## α-strontium cyanamide, As(N) (site 1 of 2), 1 in every 16 substituted
DFT-HSE06 results
calculated maximum gap around the Fermi energy: 3.890 eV
calculated HOMO-LUMO gap: 3.890 eV

## Au₆CuSn₁₂ intermetallic in R3̄, no. 148, (112̄0) surface, film 12.1 angstroms in thickness
DFT-PBEsol results
DOS near E_F (about ±0.2 eV): 0.466 states/eV per atom

## α-La₂W₂O₉, Lu(W) (6-fold site), 1 in every 4 substituted
DFT-HSE06 results
calculated maximum gap around the Fermi energy: 2.202 eV
calculated HOMO-LUMO gap: 2.053 eV
net magnetic moment of the simulation cell (spin only): 3 μB
highest spin moment of any atom: 0.851 μB

## Au₆GeBi₂(0001) surface in P3̄m1, no. 164, film 17.4 angstroms in thickness
DFT-r2SCAN results
WF: 4.66 eV

## La₄SbS₃ in Pmmm, no. 47
DFT-r2SCAN results
length of lattice vector a: 4.283 angstrom
b: 6.096 angstrom
unit cell dimension c: 8.577 angstrom
density ρ: 5.735 g/cm3
avg. NN distance r_NN: 2.984 angstrom
mean separation ⟨d⟩ between sulfur and its 6 closest neighbors: 3.013 angstrom

## ZrFe₂Sn intermetallic in Fm3̄m, no. 225
DFT-r2SCAN results
median of the optical transition energies: 2.169 eV

## BaHfAs₂O₈ in P3̄, no. 147
DFT-PBEsol results
average electronic part of the relative permittivity: 3.407
zero-frequency electronic refractive index (directional average): 1.846

## rubidium lithium ruthenium fluoride (RbLiRuF₆) in P312, no. 149
DFT-PBEsol results
remark: without LO-TO splitting
top zone-centre optical mode: 585 cm⁻¹

## VIrRh₄ intermetallic in Cmmm, no. 65
DFT-PBEsol results
cell volume per atom: 13.4 Å^3/atom

## Mg₃Hf₃Zr intermetallic in P6₃/m, no. 176, neutral V(Zr), supercell of 28 atoms
DFT-HSE06 results
DOS near E_F (about ±0.4 eV): 0.659 states/eV per atom

## μ-Ta₆Co₇(101̄1) surface, film 12.3 angstroms in thickness
DFT-r2SCAN results
DOS near E_F (about ±0.2 eV): 1.135 states/eV per atom

## TeOS in P2₁/m, no. 11
HSE06+D3 results
length of lattice vector a: 4.437 angstrom
b: 3.533 angstrom
unit cell dimension c: 7.517 angstrom
density ρ: 4.984 g/cm3
avg. NN distance r_NN: 2.101 angstrom
mean separation ⟨d⟩ between sulfur and its 2 closest neighbors: 2.474 angstrom

## Pt₂S₂SeTe in Cm, no. 8, neutral S(Pt) (next to 3 S, 1 Se and 2 Te), supercell of 36 atoms
DFT (LDA) results
DOS near E_F (about ±0.4 eV): 0.257 states/eV per atom

## molybdenum chromium nitride (Mo₅Cr₃N₈) in P3m1, no. 156, S(N) (site 7 of 8), 4.17% S doping
DFT-HSE06 results
DOS near E_F (about ±0.4 eV): 0.329 states/eV per atom

## silver zirconium tin selenide (Ag₆ZrSnSe₈) in Amm2, no. 38
DFT-r2SCAN results
mean separation ⟨d⟩ between zirconium and its 4 closest neighbors: 2.549 angstrom

## Zn₃CdGe₄N₈ in P1, no. 1
SevenNet-0 (machine-learned potential) results
formation enthalpy: -0.17 eV atom⁻¹